Simulation summary

## (110) SeTe3 surface [No. 12]
r2SCAN+rVV10 results
work function: 4.89 eV

## calcium gold phosphide (CaAuP) [No. 194], (10-12) slab
r²SCAN results
work function: 3.35 eV

## yttrium iron silicide (YFe2Si2) [No. 139], (001) slab
r²SCAN results
work function: 2.49 eV

## hafnium selenide (Hf3Se4) [No. 176], (11-20) slab
r²SCAN results
work function: 3.94 eV

## (210) NaCl-type MnN surface
r²SCAN results
work function: 3.91 eV

## (114) intermetallic MnSn4 surface [No. 139]
r2SCAN+rVV10 results
work function: 4.33 eV

## (111) intermetallic Zr2Co2Zn surface [No. 127]
r²SCAN results
work function: 3.87 eV

## (11-22) ordered Zr0.25Ti0.75 surface [No. 194]
r²SCAN results
work function: 3.31 eV

## (01-15) intermetallic Y4Mg3Tl surface [No. 166]
r²SCAN results
work function: 3.30 eV

## (0001) intermetallic Ca5Al9 surface [No. 166]
r²SCAN results
work function: 2.92 eV

## (001) intermetallic Hf6TcFe5 surface [No. 71], no spin
r²SCAN results
work function: 4.27 eV

## (102) AgCu2SbTe4 surface [No. 121]
r2SCAN+rVV10 results
work function: 5.20 eV

## PrCuGe2 [Cmcm], (131) surface
r²SCAN results
work function: 3.94 eV

## (312) intermetallic Hf2Co surface [No. 140]
r²SCAN results
work function: 3.95 eV

## zirconium titanium carbide (ZrTiC) [No. 12], (31-1) slab
r²SCAN results
work function: 3.65 eV

## lithium lanthanum phosphide (Li4LaP2) [No. 166], (0001) slab
r²SCAN results
work function: 1.98 eV

## Gd3Pd4Zn4 [Immm], (100) surface
r²SCAN results
work function: 3.70 eV

## (100) intermetallic Ta5NiRu6 surface [No. 71], no spin
r²SCAN results
work function: 4.67 eV

## CaIr3Si2 [Imma], (101) surface
r²SCAN results
work function: 4.68 eV

## LiNb2O5 [Cmcm], (110) surface
r²SCAN results
work function: 3.04 eV

## (0001) h-N3W2 surface
r²SCAN results
work function: 7.16 eV

## yttrium aluminum selenide (Y5AlSe4) [No. 87], (001) slab
r²SCAN results
work function: 2.99 eV

## (110) intermetallic Co2TaGa surface [No. 225]
r²SCAN results
work function: 4.60 eV

## hafnium molybdenum nitride (HfMoN2) [No. 123], (110) slab
r²SCAN results
work function: 2.91 eV

## platinum indium silicide (Pt7InSi2) [No. 139], (118) slab
r²SCAN results
work function: 5.13 eV

## rhodium germanide (Rh2Ge3) [No. 167], (01-12) slab
r²SCAN results
work function: 4.43 eV

## (0001) ordered Hf1.5Zr0.5C surface [No. 166]
r²SCAN results
work function: 4.58 eV

## (001) AsSc3Te3 surface [No. 11]
r2SCAN+rVV10 results
work function: 5.05 eV

## ZrFe3Ge2 [P63/mmc], (10-13) surface
r²SCAN results
work function: 4.50 eV

## barium platinum germanide (BaPtGe) [No. 198], (110) slab
r²SCAN results
work function: 2.22 eV

## (110) intermetallic Ni7Pd surface [No. 225]
r²SCAN results
work function: 4.52 eV

## (221) B2 CoGa surface
r²SCAN results
work function: 4.60 eV